Relaxed structures from a DFT study of Al3Sc (Pm-3m); L12 structure, under a constant hydrostatic tension of 2 GPa, in tension along [100]

They can include metastable forms, forms that only their symmetry keeps from distorting, and reference structures, such as a clean host or a free molecule. Many lattices were held, and may come from another functional.

The crystal (Al3Sc), relaxed in r2SCAN with its tensile strain held at 1% and its other strains free, under a hydrostatic tension of 2 GPa:
{"group": "P4/mmm", "cell": {"a": 4.107, "c": 4.154}, "sites": [["Al", "1c", 0.5, 0.5, 0], ["Al", "2e", 0, 0.5, 0.5], ["Sc", "1a", 0, 0, 0]]}

The crystal (Al3Sc), relaxed in r2SCAN with its tensile strain held at 2.5% and its other strains free, under a hydrostatic tension of 2 GPa:
{"group": "P4/mmm", "cell": {"a": 4.099, "c": 4.216}, "sites": [["Al", "1c", 0.5, 0.5, 0], ["Al", "2e", 0, 0.5, 0.5], ["Sc", "1a", 0, 0, 0]]}

The crystal (Al3Sc), relaxed in r2SCAN with its tensile strain held at 5% and its other strains free, under a hydrostatic tension of 2 GPa:
{"group": "P4/mmm", "cell": {"a": 4.088, "c": 4.319}, "sites": [["Al", "1c", 0.5, 0.5, 0], ["Al", "2e", 0, 0.5, 0.5], ["Sc", "1a", 0, 0, 0]]}

The crystal (Al3Sc), relaxed in r2SCAN with its tensile strain held at 7.5% and its other strains free, under a hydrostatic tension of 2 GPa:
{"group": "P4/mmm", "cell": {"a": 4.076, "c": 4.422}, "sites": [["Al", "1c", 0.5, 0.5, 0], ["Al", "2e", 0, 0.5, 0.5], ["Sc", "1a", 0, 0, 0]]}

The crystal (Al3Sc), relaxed in r2SCAN with its tensile strain held at 10% and its other strains free, under a hydrostatic tension of 2 GPa:
{"group": "P4/mmm", "cell": {"a": 4.062, "c": 4.524}, "sites": [["Al", "1c", 0.5, 0.5, 0], ["Al", "2e", 0, 0.5, 0.5], ["Sc", "1a", 0, 0, 0]]}

The crystal (Al3Sc), relaxed in r2SCAN with its tensile strain held at 12.5% and its other strains free, under a hydrostatic tension of 2 GPa:
{"group": "P4/mmm", "cell": {"a": 4.048, "c": 4.627}, "sites": [["Al", "1c", 0.5, 0.5, 0], ["Al", "2e", 0, 0.5, 0.5], ["Sc", "1a", 0, 0, 0]]}

The crystal (Al3Sc), relaxed in r2SCAN with its tensile strain held at 15% and its other strains free, under a hydrostatic tension of 2 GPa:
{"group": "P4/mmm", "cell": {"a": 4.035, "c": 4.73}, "sites": [["Al", "1c", 0.5, 0.5, 0], ["Al", "2e", 0, 0.5, 0.5], ["Sc", "1a", 0, 0, 0]]}

The crystal (Al3Sc), relaxed in r2SCAN with its tensile strain held at 17.5% and its other strains free, under a hydrostatic tension of 2 GPa:
{"group": "P4/mmm", "cell": {"a": 4.023, "c": 4.833}, "sites": [["Al", "1c", 0.5, 0.5, 0], ["Al", "2e", 0, 0.5, 0.5], ["Sc", "1a", 0, 0, 0]]}

The crystal (Al3Sc), relaxed in r2SCAN with its tensile strain held at 20% and its other strains free, under a hydrostatic tension of 2 GPa:
{"group": "P4/mmm", "cell": {"a": 4.014, "c": 4.936}, "sites": [["Al", "1c", 0.5, 0.5, 0], ["Al", "2e", 0, 0.5, 0.5], ["Sc", "1a", 0, 0, 0]]}

The crystal (Al3Sc), relaxed in r2SCAN with its tensile strain held at 22.5% and its other strains free, under a hydrostatic tension of 2 GPa:
{"group": "P4/mmm", "cell": {"a": 4.01, "c": 5.038}, "sites": [["Al", "1c", 0.5, 0.5, 0], ["Al", "2e", 0, 0.5, 0.5], ["Sc", "1a", 0, 0, 0]]}

The crystal (Al3Sc), relaxed in r2SCAN with its tensile strain held at 25% and its other strains free, under a hydrostatic tension of 2 GPa:
{"group": "P4/mmm", "cell": {"a": 4.003, "c": 5.141}, "sites": [["Al", "1c", 0.5, 0.5, 0], ["Al", "2e", 0, 0.5, 0.5], ["Sc", "1a", 0, 0, 0]]}

The crystal (Al3Sc), relaxed in r2SCAN with its tensile strain held at 30% and its other strains free, under a hydrostatic tension of 2 GPa:
{"group": "P4/mmm", "cell": {"a": 3.988, "c": 5.347}, "sites": [["Al", "1c", 0.5, 0.5, 0], ["Al", "2e", 0, 0.5, 0.5], ["Sc", "1a", 0, 0, 0]]}

The crystal (Al3Sc), relaxed in r2SCAN with its tensile strain held at 32.5% and its other strains free, under a hydrostatic tension of 2 GPa:
{"group": "P4/mmm", "cell": {"a": 3.981, "c": 5.45}, "sites": [["Al", "1c", 0.5, 0.5, 0], ["Al", "2e", 0, 0.5, 0.5], ["Sc", "1a", 0, 0, 0]]}

The crystal (Al3Sc), relaxed in r2SCAN with its tensile strain held at 35% and its other strains free, under a hydrostatic tension of 2 GPa:
{"group": "P4/mmm", "cell": {"a": 3.971, "c": 5.553}, "sites": [["Al", "1c", 0.5, 0.5, 0], ["Al", "2e", 0, 0.5, 0.5], ["Sc", "1a", 0, 0, 0]]}

The crystal (Al3Sc), relaxed in r2SCAN with its tensile strain held at 27.5% and its other strains free, under a hydrostatic tension of 2 GPa:
{"group": "P4/mmm", "cell": {"a": 3.994, "c": 5.244}, "sites": [["Al", "1c", 0.5, 0.5, 0], ["Al", "2e", 0, 0.5, 0.5], ["Sc", "1a", 0, 0, 0]]}

The crystal (Al3Sc), relaxed in PBEsol with its tensile strain held at 1% and its other strains free, under a hydrostatic tension of 2 GPa:
{"group": "P4/mmm", "cell": {"a": 4.098, "c": 4.145}, "sites": [["Al", "1c", 0.5, 0.5, 0], ["Al", "2e", 0, 0.5, 0.5], ["Sc", "1a", 0, 0, 0]]}

The crystal (Al3Sc), relaxed in PBEsol with its tensile strain held at 2.5% and its other strains free, under a hydrostatic tension of 2 GPa:
{"group": "P4/mmm", "cell": {"a": 4.089, "c": 4.207}, "sites": [["Al", "1c", 0.5, 0.5, 0], ["Al", "2e", 0, 0.5, 0.5], ["Sc", "1a", 0, 0, 0]]}

The crystal (Al3Sc), relaxed in PBEsol with its tensile strain held at 5% and its other strains free, under a hydrostatic tension of 2 GPa:
{"group": "P4/mmm", "cell": {"a": 4.076, "c": 4.309}, "sites": [["Al", "1c", 0.5, 0.5, 0], ["Al", "2e", 0, 0.5, 0.5], ["Sc", "1a", 0, 0, 0]]}

The crystal (Al3Sc), relaxed in PBEsol with its tensile strain held at 7.5% and its other strains free, under a hydrostatic tension of 2 GPa:
{"group": "P4/mmm", "cell": {"a": 4.064, "c": 4.412}, "sites": [["Al", "1c", 0.5, 0.5, 0], ["Al", "2e", 0, 0.5, 0.5], ["Sc", "1a", 0, 0, 0]]}

The crystal (Al3Sc), relaxed in PBEsol with its tensile strain held at 10% and its other strains free, under a hydrostatic tension of 2 GPa:
{"group": "P4/mmm", "cell": {"a": 4.05, "c": 4.514}, "sites": [["Al", "1c", 0.5, 0.5, 0], ["Al", "2e", 0, 0.5, 0.5], ["Sc", "1a", 0, 0, 0]]}

The crystal (Al3Sc), relaxed in PBEsol with its tensile strain held at 12.5% and its other strains free, under a hydrostatic tension of 2 GPa:
{"group": "P4/mmm", "cell": {"a": 4.036, "c": 4.617}, "sites": [["Al", "1c", 0.5, 0.5, 0], ["Al", "2e", 0, 0.5, 0.5], ["Sc", "1a", 0, 0, 0]]}

The crystal (Al3Sc), relaxed in PBEsol with its tensile strain held at 15% and its other strains free, under a hydrostatic tension of 2 GPa:
{"group": "P4/mmm", "cell": {"a": 4.021, "c": 4.72}, "sites": [["Al", "1c", 0.5, 0.5, 0], ["Al", "2e", 0, 0.5, 0.5], ["Sc", "1a", 0, 0, 0]]}

The crystal (Al3Sc), relaxed in PBEsol with its tensile strain held at 17.5% and its other strains free, under a hydrostatic tension of 2 GPa:
{"group": "P4/mmm", "cell": {"a": 4.01, "c": 4.822}, "sites": [["Al", "1c", 0.5, 0.5, 0], ["Al", "2e", 0, 0.5, 0.5], ["Sc", "1a", 0, 0, 0]]}

The crystal (Al3Sc), relaxed in PBEsol with its tensile strain held at 20% and its other strains free, under a hydrostatic tension of 2 GPa:
{"group": "P4/mmm", "cell": {"a": 4.0, "c": 4.925}, "sites": [["Al", "1c", 0.5, 0.5, 0], ["Al", "2e", 0, 0.5, 0.5], ["Sc", "1a", 0, 0, 0]]}

The crystal (Al3Sc), relaxed in PBEsol with its tensile strain held at 22.5% and its other strains free, under a hydrostatic tension of 2 GPa:
{"group": "P4/mmm", "cell": {"a": 3.996, "c": 5.027}, "sites": [["Al", "1c", 0.5, 0.5, 0], ["Al", "2e", 0, 0.5, 0.5], ["Sc", "1a", 0, 0, 0]]}

The crystal (Al3Sc), relaxed in PBEsol with its tensile strain held at 25% and its other strains free, under a hydrostatic tension of 2 GPa:
{"group": "P4/mmm", "cell": {"a": 3.988, "c": 5.13}, "sites": [["Al", "1c", 0.5, 0.5, 0], ["Al", "2e", 0, 0.5, 0.5], ["Sc", "1a", 0, 0, 0]]}

The crystal (Al3Sc), relaxed in PBEsol with its tensile strain held at 30% and its other strains free, under a hydrostatic tension of 2 GPa:
{"group": "P4/mmm", "cell": {"a": 3.971, "c": 5.335}, "sites": [["Al", "1c", 0.5, 0.5, 0], ["Al", "2e", 0, 0.5, 0.5], ["Sc", "1a", 0, 0, 0]]}

The crystal (Al3Sc), relaxed in PBEsol with its tensile strain held at 32.5% and its other strains free, under a hydrostatic tension of 2 GPa:
{"group": "P4/mmm", "cell": {"a": 3.961, "c": 5.438}, "sites": [["Al", "1c", 0.5, 0.5, 0], ["Al", "2e", 0, 0.5, 0.5], ["Sc", "1a", 0, 0, 0]]}

The crystal (Al3Sc), relaxed in PBEsol with its tensile strain held at 35% and its other strains free, under a hydrostatic tension of 2 GPa:
{"group": "P4/mmm", "cell": {"a": 3.95, "c": 5.54}, "sites": [["Al", "1c", 0.5, 0.5, 0], ["Al", "2e", 0, 0.5, 0.5], ["Sc", "1a", 0, 0, 0]]}

The crystal (Al3Sc), relaxed in PBEsol with its tensile strain held at 27.5% and its other strains free, under a hydrostatic tension of 2 GPa:
{"group": "P4/mmm", "cell": {"a": 3.979, "c": 5.233}, "sites": [["Al", "1c", 0.5, 0.5, 0], ["Al", "2e", 0, 0.5, 0.5], ["Sc", "1a", 0, 0, 0]]}

The crystal (Al3Sc), relaxed in RPBE with its tensile strain held at 1% and its other strains free, under a hydrostatic tension of 2 GPa:
{"group": "P4/mmm", "cell": {"a": 4.165, "c": 4.213}, "sites": [["Al", "1c", 0.5, 0.5, 0], ["Al", "2e", 0, 0.5, 0.5], ["Sc", "1a", 0, 0, 0]]}

The crystal (Al3Sc), relaxed in RPBE with its tensile strain held at 2.5% and its other strains free, under a hydrostatic tension of 2 GPa:
{"group": "P4/mmm", "cell": {"a": 4.156, "c": 4.275}, "sites": [["Al", "1c", 0.5, 0.5, 0], ["Al", "2e", 0, 0.5, 0.5], ["Sc", "1a", 0, 0, 0]]}

The crystal (Al3Sc), relaxed in RPBE with its tensile strain held at 5% and its other strains free, under a hydrostatic tension of 2 GPa:
{"group": "P4/mmm", "cell": {"a": 4.144, "c": 4.379}, "sites": [["Al", "1c", 0.5, 0.5, 0], ["Al", "2e", 0, 0.5, 0.5], ["Sc", "1a", 0, 0, 0]]}

The crystal (Al3Sc), relaxed in RPBE with its tensile strain held at 7.5% and its other strains free, under a hydrostatic tension of 2 GPa:
{"group": "P4/mmm", "cell": {"a": 4.131, "c": 4.484}, "sites": [["Al", "1c", 0.5, 0.5, 0], ["Al", "2e", 0, 0.5, 0.5], ["Sc", "1a", 0, 0, 0]]}

The crystal (Al3Sc), relaxed in RPBE with its tensile strain held at 10% and its other strains free, under a hydrostatic tension of 2 GPa:
{"group": "P4/mmm", "cell": {"a": 4.116, "c": 4.588}, "sites": [["Al", "1c", 0.5, 0.5, 0], ["Al", "2e", 0, 0.5, 0.5], ["Sc", "1a", 0, 0, 0]]}

The crystal (Al3Sc), relaxed in RPBE with its tensile strain held at 12.5% and its other strains free, under a hydrostatic tension of 2 GPa:
{"group": "P4/mmm", "cell": {"a": 4.102, "c": 4.692}, "sites": [["Al", "1c", 0.5, 0.5, 0], ["Al", "2e", 0, 0.5, 0.5], ["Sc", "1a", 0, 0, 0]]}

The crystal (Al3Sc), relaxed in RPBE with its tensile strain held at 15% and its other strains free, under a hydrostatic tension of 2 GPa:
{"group": "P4/mmm", "cell": {"a": 4.087, "c": 4.797}, "sites": [["Al", "1c", 0.5, 0.5, 0], ["Al", "2e", 0, 0.5, 0.5], ["Sc", "1a", 0, 0, 0]]}

The crystal (Al3Sc), relaxed in RPBE with its tensile strain held at 17.5% and its other strains free, under a hydrostatic tension of 2 GPa:
{"group": "P4/mmm", "cell": {"a": 4.076, "c": 4.901}, "sites": [["Al", "1c", 0.5, 0.5, 0], ["Al", "2e", 0, 0.5, 0.5], ["Sc", "1a", 0, 0, 0]]}

The crystal (Al3Sc), relaxed in RPBE with its tensile strain held at 20% and its other strains free, under a hydrostatic tension of 2 GPa:
{"group": "P4/mmm", "cell": {"a": 4.067, "c": 5.005}, "sites": [["Al", "1c", 0.5, 0.5, 0], ["Al", "2e", 0, 0.5, 0.5], ["Sc", "1a", 0, 0, 0]]}

The crystal (Al3Sc), relaxed in RPBE with its tensile strain held at 22.5% and its other strains free, under a hydrostatic tension of 2 GPa:
{"group": "P4/mmm", "cell": {"a": 4.063, "c": 5.109}, "sites": [["Al", "1c", 0.5, 0.5, 0], ["Al", "2e", 0, 0.5, 0.5], ["Sc", "1a", 0, 0, 0]]}

The crystal (Al3Sc), relaxed in RPBE with its tensile strain held at 25% and its other strains free, under a hydrostatic tension of 2 GPa:
{"group": "P4/mmm", "cell": {"a": 4.054, "c": 5.214}, "sites": [["Al", "1c", 0.5, 0.5, 0], ["Al", "2e", 0, 0.5, 0.5], ["Sc", "1a", 0, 0, 0]]}

The crystal (Al3Sc), relaxed in RPBE with its tensile strain held at 30% and its other strains free, under a hydrostatic tension of 2 GPa:
{"group": "P4/mmm", "cell": {"a": 4.039, "c": 5.422}, "sites": [["Al", "1c", 0.5, 0.5, 0], ["Al", "2e", 0, 0.5, 0.5], ["Sc", "1a", 0, 0, 0]]}

The crystal (Al3Sc), relaxed in RPBE with its tensile strain held at 32.5% and its other strains free, under a hydrostatic tension of 2 GPa:
{"group": "P4/mmm", "cell": {"a": 4.029, "c": 5.526}, "sites": [["Al", "1c", 0.5, 0.5, 0], ["Al", "2e", 0, 0.5, 0.5], ["Sc", "1a", 0, 0, 0]]}

The crystal (Al3Sc), relaxed in RPBE with its tensile strain held at 35% and its other strains free, under a hydrostatic tension of 2 GPa:
{"group": "P4/mmm", "cell": {"a": 4.019, "c": 5.631}, "sites": [["Al", "1c", 0.5, 0.5, 0], ["Al", "2e", 0, 0.5, 0.5], ["Sc", "1a", 0, 0, 0]]}

The crystal (Al3Sc), relaxed in RPBE with its tensile strain held at 27.5% and its other strains free, under a hydrostatic tension of 2 GPa:
{"group": "P4/mmm", "cell": {"a": 4.046, "c": 5.318}, "sites": [["Al", "1c", 0.5, 0.5, 0], ["Al", "2e", 0, 0.5, 0.5], ["Sc", "1a", 0, 0, 0]]}
